DFT results

- non-crystalline In–Ga–Zn oxide with [In]:[Ga]:[Zn] = 3:2:1, In atom (neighbours O at 2.00, 2.03, 2.11 and 2.14 Å; nearest metal In at 3.24 Å; 3.63 Å from the defect) at interstitial H (charge +1; as a hydroxyl; nearest metals Ga at 2.4 Å, Zn at 2.5 Å, Ga at 2.8 Å, Zn at 2.9 Å and Ga at 3.1 Å): r²SCAN (remark: not checked against measurements; a learned potential made the glass; without the cell's charged background, about 0.2 eV higher per unit of positive charge; with the core hole its sign may differ) initial-state indium 1s core-electron binding energy minus its mean value in the film without defects 0.15 eV, ΔEB(In 1s, initial state) with respect to the same site in the defect-free cell 0.23 eV
- rutile germanium dioxide in P42/mnm, tetragonal, Hg incorporated on the Ge sublattice (HgGe), net spin 0 μB at charge +2 and 1 μB at charge +1: HSE06 (2+/+) defect level above the top of the valence band 0.05 eV, (2+/+) defect level below the bottom of the conduction band 3.73 eV
- the aqueous cleavage of the Ge-O bond of Ge(OH)3-OSiH3 (a cluster model of SiGe's oxide) by H3PO4, no further explicit waters, etchant at 1 mol/L, an alternative to the lowest path found, associative path: r²SCAN-D4/SMD//B3LYP-D4 (remark: this method missed its lab check) ΔG‡ at 25 °C (maximum rise in G from the reactants or any prior minimum) 39.3 kJ/mol
- interstitial H near the SiO2/Si0.75Ge0.25(110) interface, with the Si0.75Ge0.25 strained to Si, 0.4 Å into the amorphous SiO2 from interface 1, bonded to 1 Si at charge +1, bonded to 1 Si at charge -1: HISS (remark: one site in one model; its rebonding leaves an atom further out short of a bond; the same calculation in HSE06 missed its lab check) defect transition level (+1/-1) above EV of Si0.75Ge0.25 0.77 eV
- amorphous Si3N4 with 4.3 NH2 and 4.3 NH per nm², band of the N-H stretch of NH bonded to Hf and Si (one mode per cell) at the reacting site after the step N-H* + HfCl4 → N-HfCl3* + HCl, 1.2 nm² cell: r²SCAN+rVV10 (remark: one small patch, and a learned potential made the glass; the product may have lower forms) bond length averaged over the stretching bonds 1.013 angstrom, longitudinal Cartesian force constant between the bonded atoms 42.0 eV/Å²
- a-GaZnO (Ga:Zn = 1:2), Ga atom (bonded to 4 O at 1.83 to 1.87 Å) (the 2nd highest in coupling of 3 such), defect-free, quenched sample 5: r²SCAN with semicore states (remark: such values missed their lab check; a learned potential made the glass) ⁷¹Ga NMR quadrupolar coupling parameter C_Q 12.3 MHz
- one adsorbed Ta atom on an Mo(211) substrate: r²SCAN+rVV10 (remark: the slab's magnetism may be an artefact) minimum adatom–Mo distance at the TS of the lowest-barrier hop 2.41 angstrom, adatom height at the transition state of the easiest hop, relative to the clean surface's outermost atom 1.10 angstrom, net Bader charge at the saddle point of the lowest-energy hopping path 0.23 e, abs(ms) of the adatom from Hirshfeld partitioning, saddle point of the lowest-barrier hop 0.05 μ_B
- non-crystalline In–Ga–Zn oxide with [In]:[Ga]:[Zn] = 1:3:6, Zn atom (bonded to 4 O; 2.62 Å from the defect) at an O vacancy holding two H (charge +2; as one H on metal and a hydroxyl; the missing O was bonded to 4 Zn; nearest metals Zn at 1.8 Å, Zn at 2.1 Å, Zn at 2.7 Å, Zn at 2.9 Å and Ga at 3.5 Å): r²SCAN (remark: such values missed their lab check; a learned potential made the glass) ⁶⁷Zn quadrupolar coupling constant C_Q -37.0 MHz, EFG asymmetry parameter η 0.32